fluorine interstitial (F_i) in low-density amorphous InGaZnO$_{4}$, density 4.75 g/cc, fluoride site at q = -1, bond lengths F–Ga 2.06 Å and F–In 2.18 Å, E$_{F}$ at the CBM, referenced to ½F$_{2}$ by HSE06 (relaxed in HSE06) (remark: a learned potential made the glass; not checked against measurements; one site in one model) => E$_{f}$ (q = -1) -3.36 eV
3C-SiC (F-43m) with Sb on 0.926% of the C sites (4.5×10²⁰ cm⁻³), periodic array of neutral dopants, at the undoped r2SCAN lattice, no spin-orbit coupling by LAK on r2SCAN geometries (remark: the same calculation in HSE06 missed its lab check) => theoretical ΔE$_{g}$ on doping (host-like band edges) -0.245 eV
geminal-silanol-terminated α-quartz SiO$_{2}$(0001) (9.7 OH nm⁻²), etch step (*O)2SiF2 + CF2(g) → (*O)SiF2-CF2-*O (CF2 inserting into the Si-O back bond), simulation box with 1.44 nm² in-plane area by r2SCAN+rVV10 => Si-C distance at the transition state (a bond that the reaction forms) 1.85 Å, O-C distance at the transition state (a bond that the reaction forms) 1.82 Å, silicon–oxygen separation in the transition state for the bond that breaks 1.93 Å, lower bound on the imaginary frequency of the transition state 226 1/cm
monoclinic HfO$_{2}$, pair made of an In atom occupying a Hf lattice site and the O vacancy, charge +2, spin 1/2, on the O site with 3 Hf at a mean 2.08 Å, about C1 symmetry, nucleus: Hf with 7 O at 2.06 to 2.24 Å, 3.38 Å from the atom with the most spin by PBEsol on HSE06 geometries (remark: the isotropic part lacks core polarization) => ¹⁷⁷Hf isotropic hyperfine parameter a$_{iso}$ -2.53 MHz, ¹⁷⁷Hf anisotropic hyperfine parameter b (A∥ = a + 2b) -0.11 MHz
bare tetragonal SrTiO3(001), TiO2-ended, etch step HF(g) → F (on 1 Ti) + H (on 1 O) (HF splitting its H-F bond, starting over Ti and O), 1.21 nm² cell by rev-vdW-DF2//r2SCAN+rVV10 (remark: not checked against measurements) => ΔE$_{rxn}$ (separated reactants → product) -1.81 eV
ZrSi$_{2}$ [Cmcm], (110) surface, outer planes as cut: Si/Si/Zr/Zr at depths of 0.0/0.7/1.2/2.0 Å, axes: 3.7 × 14.8 × 3.7 Å by rev-vdW-DF2 (remark: not checked against measurements) => surface energy σ 2.39 J/m²
non-crystalline In–Ga–Zn oxide with [In]:[Ga]:[Zn] = 5:1:3, In atom (with a share of the trapped electrons; neighbours O at 2.12, 2.33 and 2.40 Å; H at 2.43 Å; nearest metal In at 2.84 Å; 1.89 Å from the defect) at an O vacancy holding one H (charge -1; as H on metal; the missing O was bonded to 3 In and 1 Zn; nearest metals In at 1.9 Å, Zn at 2.3 Å, In at 2.3 Å, In at 2.5 Å and In at 3.7 Å) by r2SCAN meta-GGA (remark: such values missed their lab check, which had only other elements; a learned potential made the glass; it may ionize in a larger cell; metals trap two of the electrons, and in HSE06 such forms are almost never as stable as charge +1) => ¹¹⁵In nuclear quadrupole coupling constant (C_Q) -412 MHz, asymmetry η$_{Q}$ of the quadrupole coupling tensor 0.57
the gas-phase reaction AlCl2(NCO) → AlCl2 + NCO by PBE0-D3(BJ) (remark: not checked against measurements) => bond dissociation enthalpy at 298 K 487.3 kJ mol⁻¹, ΔS$_{rxn}$ at 298 K and 1 bar 162 J/(mol K)
(001)-cut slab of alpha-PbO$_{2}$-type TiO$_{2}$ (Pbcn) with 10 cationic layers and vacuum on both sides, indexing cell: 4.5 × 5.5 × 4.9 Å, adsorbates: none by one-shot HSE06 on r2SCAN+rVV10 orbitals and geometries (remark: this method missed its lab check; the k-mesh can miss a band edge) => ionization energy (IE) from the bulk VBM to the mean vacuum level of the two faces 8.12 eV
cation-deficient wurtzite ZnO with 4.17% of cation sites vacant to compensate Hf on 4.17% of cation sites, zero stress, one Zn$_{44}$Hf$_{2}$O$_{48}$ special quasirandom structure (SQS), single-domain by HSE06 hybrid DFT (remark: the same calculation in r2SCAN+rVV10 missed its lab check) => piezoelectric strain constant d$_{33}$ 11.5 pm/V, piezoelectric strain constant d$_{31}$ -5.3 pm/V, piezoelectric strain constant d$_{15}$ -10.2 pm/V, clamped-film piezoelectric coefficient d33,f along c 4.89 pm/V
rupture of the Si–O bond of Si(OSiH$_{3}$)$_{2}$(OH)-OSiH$_{3}$ (a molecular model of SiO$_{2}$) by F⁻-assisted water attack in aqueous medium, 3 additional explicit water molecules, 1 M etchant, associative mechanism by PBE0-D3(BJ)/SMD//B3LYP-D4 (remark: this method missed its lab check) => ΔG(separated reactants → reactant complex) at 25 °C 19.3 kJ mol⁻¹, Gibbs energy of activation Δ‡G for TS1 measured from the isolated reactants (formation of the Si-O bond, 25 °C) 61.4 kJ mol⁻¹, Gibbs free energy at 25 °C of adduct intermediate Int1 referenced to the infinitely separated reactants 55.6 kJ mol⁻¹, G(TS2, 2 H transfers) − G(separated reactants) at 25 °C 66.1 kJ mol⁻¹, Gibbs free energy of the second intermediate (adduct) relative to the separated reactants at 25 °C 59.0 kJ mol⁻¹, relative Gibbs energy of intermediate 3 (adduct, 25 °C, separated reactants = 0) 66.8 kJ mol⁻¹
slab model of the tetragonal ZrO$_{2}$ (001) surface (P42/nmc, free-standing, 6 cation layers), planes indexed using lattice constants 3.6, 3.6, 5.2 Å, after adsorption of 4 H$_{2}$O on each face of the 26 Å² cell by r2SCAN on r2SCAN+rVV10 geometries (remark: not checked against measurements; it may have no barrier to the lower form; only metastable) => relative energy ΔE taking the bulk m-phase (P21/c) and isolated H$_{2}$O at 0 K as zero -134.0 meV per cation
overlayer of CH$_{3}$O on Si-terminated Mo$_{3}$Si(110), slab area 1.35 × 10⁻¹⁴ cm² per cell by RPBE//rev-vdW-DF2 (remark: not checked against measurements; the surface itself rearranges; at best metastable in rev-vdW-DF2; may be far too high, as forms that rebuild the surface were set aside) => average formation energy ΔE$_{form}$ per adsorbed species at 13.3 adsorbates/nm², with gaseous CH$_{4}$, H$_{2}$O and H$_{2}$ as references 2.12 eV, average formation energy ΔE$_{form}$ per adsorbed species at 14.0 adsorbates/nm², with gaseous CH$_{4}$, H$_{2}$O and H$_{2}$ as references 2.40 eV
oxygen vacancy in amorphous In–Ga–Zn–O (In:Ga:Zn = 3:1:2), 168-atom supercell, sample 4, E$_{F}$ at the CBM, referenced to ½O$_{2}$ by DD-PBE0 (remark: a learned potential made the glass; not checked against measurements; corrected for the glass's own relaxation) => defect formation energy at the lowest-energy site, q = +2 1.94 eV, defect formation energy at the lowest-energy site, q = 0 1.83 eV
CH3CH(CH3)NCHCNC(CH2)CH3 adsorbed on Si-terminated NiSi2(111) by RPBE//rev-vdW-DF2 (remark: the same calculation in rev-vdW-DF2 missed its lab check) => formation energy (gas-phase references: CH$_{4}$, NH$_{3}$, H$_{2}$) 10.26 eV
4H-SiC, W at an interstitial site, lowest-energy configuration for each charge state by DD-r2SCAN (remark: not checked against measurements) => min eig(P$_{ij}$), elastic dipole tensor, q = +1, E$_{F}$ − E$_{VBM}$ = 0 (positive for expansion) 10.7 eV, median eigenvalue of P$_{ij}$ for q = +1 and E$_{F}$ = E$_{v}$ (positive = lattice expansion) 28.5 eV, elastic dipole tensor, max. principal value (q = +1, E$_{F}$ at VBM, > 0 for expansion) 28.5 eV
dissociation of adsorbed CH3CH2C(O)CHCHCHC into adsorbed CH3CH2C(O)CHCCHC and H on Ru(0001) by harmonic transition-state theory on RPBE//rev-vdW-DF2 => base-10 logarithm of the forward reaction rate constant in s⁻¹ at 200 °C 11.0, base-10 logarithm of the forward reaction rate constant in s⁻¹ at 300 °C 11.4, base-10 logarithm of the forward reaction rate constant in s⁻¹ at 400 °C 11.7, log10 of the site-normalized backward rate constant in s⁻¹ at unit coverages, 300 °C 9.1
P-doped Σ9 (221)[1$\bar{1}$0] symmetric tilt grain boundary of fcc Ir, solute concentration at the boundary of 1 atom/0.89 nm² by RPBE (remark: only its sign in r2SCAN was checked against measurements) => Rice-Wang change in cleavage work per impurity atom (negative when embrittling), impurity left in place on cleavage -1.31 eV
NH$_{3}$* dissociation to NH$_{2}$* + H* on Cl/Rh(111) with 4.0 Cl atoms/nm², slab area 1.01 × 10⁻¹⁴ cm² per cell by harmonic transition-state theory on r2SCAN+rVV10//rev-vdW-DF2 (remark: the same calculation in rev-vdW-DF2 missed its lab check on clean surfaces' barriers; the slab's lower magnetic state isn't used) => base-10 logarithm of the forward reaction rate constant in s⁻¹ at 200 °C -2.2, base-10 logarithm of the forward reaction rate constant in s⁻¹ at 300 °C 0.4, base-10 logarithm of the forward reaction rate constant in s⁻¹ at 400 °C 2.2, log10 of the site-normalized backward rate constant in s⁻¹ at unit coverages, 300 °C 3.7, log10(s$_{r}$) at 300 °C, with s$_{r}$ the reactive sticking coefficient without blocking by the layer -4.6
gaseous HfMeCl, name: chloro(methyl)hafnium by ωB97M-V//ωB97X-D3(BJ) (remark: not checked against measurements; spin-contaminated) => anion vertical detachment energy 0.94 eV
CH$_{2}$NCCH* on Ni/Si-terminated NiSi(111) by r2SCAN+rVV10//rev-vdW-DF2 (remark: the same calculation in rev-vdW-DF2 missed its lab check) => adsorbate binding energy (negative = attractive) -4.25 eV, formation energy (gas-phase references: CH$_{4}$, NH$_{3}$, H$_{2}$) 3.78 eV
Ti:HfO$_{2}$ in the antipolar Pbca phase, 6.25 cation% Ti, epitaxially strained to the (001) plane of the polar phase at -2% biaxial strain, in its own lowest-energy orientation, single Hf$_{30}$Ti$_{2}$O$_{64}$ SQS by HSE06 on r2SCAN+rVV10 geometries (remark: not checked against measurements) => offset of the highest occupied level from that of the polar Pca2_1 film, aligned at the anions -0.18 eV, conduction band minimum relative to that of the polar Pca21 film (aligned at the anions) -0.19 eV
Al$_{3}$Sc [Pm$\bar{3}$m], Cl diffusing interstitially by r2SCAN + harmonic transition-state theory (remark: not checked against measurements; most of the impurity would be trapped at vacancies, so a measured diffusivity would be lower) => log₁₀ D (D in m²/s) at 100 °C -14.1, log₁₀ D (D in m²/s) at 400 °C -11.1, log₁₀ D (D in m²/s) at 800 °C -9.7, diffusion activation energy Q (from the slope of the Arrhenius plot at 400 °C) 0.50 eV, common logarithm of the diffusion frequency factor D₀ in m²/s at 400 °C -7.3
zincblende GaAs [F$\bar{4}$3m], P at an interstitial site, ground-state configuration along the migration path by HSE06 hybrid DFT (remark: a rival form or path lies close; the same calculation in r2SCAN missed its lab check) => relaxation volume ΔV$_{rel}$ of the +1 charge state, Fermi energy at the valence band edge 25.8 Å³, relaxation volume ΔV$_{rel}$ of the +1 charge state, Fermi energy at the conduction band edge 44.5 Å³
bilayer of GaSe-type In2SSe (S-In-In-Se from the bottom) on InSe in AbbA CaaC stacking, site letters run upward, cations lowercase and anions uppercase, layers constrained to equal in-plane lattice constants by r2SCAN+rVV10 (remark: not checked against measurements) => total energy minus that of the AbbA BccB stacking sequence 0.36 meV per unit cell, interlayer spacing d (between the facing atomic planes) 3.064 Å, potential step (top vacuum minus bottom vacuum) 107.1 mV, rigid-layer shear mode frequency 13.6 1/cm, rigid-layer compressional mode frequency 23.6 1/cm, net electron gain of the top layer from the bottom layer 1.16 ×10¹² cm⁻²
gas-phase reaction AlCl3 + NH3 → AlCl2(NH2) + HCl by ωB97M(2)//PBE0-D3(BJ) (remark: not checked against measurements) => enthalpy change of the reaction at 298 K 49.2 kJ mol⁻¹
polar o-Hf$_{0.5}$Zr$_{0.5}$O$_{2}$ co-doped on the cation sublattice with Al (6.25%) and Ta (6.25%), (001) film, -2% biaxial strain, Hf$_{14}$Zr$_{14}$Al$_{2}$Ta$_{2}$O$_{64}$ SQS cell, single domain, axis 1 = long axis, axis 3 ∥ P (fluorite reference) by DFT-LDA (remark: not checked against measurements) => piezoelectric constant e$_{33}$ -1.05 C m⁻², piezoelectric constant e$_{31}$ -1.03 C m⁻², piezoelectric constant e$_{32}$ -1.65 C m⁻², piezoelectric constant e$_{15}$ -0.19 C m⁻², piezoelectric constant e$_{24}$ 0.70 C m⁻²
clean InN(10-10), reaction Zn (adatom) + In (top layer) → Zn (top layer) + In (adatom) (an adatom's exchange into the top layer), 1.61 nm² cell by HSE06-D3(BJ)//r2SCAN+rVV10 (remark: not checked against measurements) => activation barrier 0.98 eV, activation energy of the reverse reaction 1.63 eV
gas-phase EI fragmentation pathway SeO$_{2}$(OH)$_{2}$ + e⁻ → [SeO$_{2}$(OH)]⁺ + OH + 2e⁻ by r2SCAN-D4//ωB97X-D3(BJ) (remark: not checked against measurements) => thermodynamic threshold energy at 0 K 12.94 eV
amorphous Al$_{2}$O$_{3}$ surface with an OH density of 7.2 nm⁻², reaction O-[C3H9Si]* + MoO2Cl2 → O-MoOCl2(O[C3H9Si])* at a full inhibitor layer of hexamethyldisilazane (bound by SiMe3(NHSiMe3) + H* → SiC3H9* + SiC3H11N; 2.7 per nm²), lateral cell area 1.11 nm², under 10 Pa of gas by transition-state theory on r2SCAN+rVV10 (remark: not checked against measurements; one patch of a glass that a learned potential made; the product can fall back, so it assumes a further step that takes 1 s; the slab has a lower form; with estimated vibrations) => base-10 logarithm of the per-site net rate in s⁻¹ at 250 °C, assuming no competing reactions -10.0, base-10 logarithm of the per-site net rate in s⁻¹ at 400 °C, assuming no competing reactions -10.4, base-10 logarithm of the per-site net rate in s⁻¹ at 550 °C, assuming no competing reactions -10.9
solid Ti(C13H14Si)(NMe2)2 (C13H14Si has SMILES c1c[cH-]c([Si]2(c3cc[cH-]c3)CCC2)c1), molecular crystal, SG P$\bar{1}$, 2 f.u./primitive cell, hypothetical packing modeled on the Zr analog by r2SCAN+rVV10//rev-vdW-DF2 (remark: the same calculation in rev-vdW-DF2 missed its lab check on differences between like compounds) => electronic sublimation energy (no vibrational corrections) 131.7 kJ mol⁻¹, sublimation enthalpy at 298 K, estimated as the static lattice energy magnitude minus 2RT 126.7 kJ mol⁻¹
bare Mo(110) surface versus a methylated amorphous SiO$_{2}$ surface used to model SiOCH, with 2.8 Si-CH$_{3}$ and 1.4 OH per nm², initial uptake of bis(ethylcyclopentadienyl)ruthenium after the inhibitor acetic acid (100 Pa; a layer with a one-molecule gap in each cell wherever it stays, which leaves SiOCH with none), precursor pressure at the surface 10 Pa by transition-state theory on optB88-vdW//r2SCAN+rVV10 (no better than guessing on published processes) (remark: r2SCAN+rVV10 missed its lab check on sticking probabilities; first steps on ideal surfaces, not a film's selectivity; one patch of a glass that a learned potential made; the limits are for a further step that takes 1 s or no time; the slab may have a lower form; this approach missed its lab check on selectivity; uptake on SiOCH may be too high) => lower limit of log10 of the uptake-rate ratio Mo(110)/SiOCH at 150 °C 13.9, upper end of the range of log10(rate on Mo(110) / rate on SiOCH) for uptake at 150 °C 17.6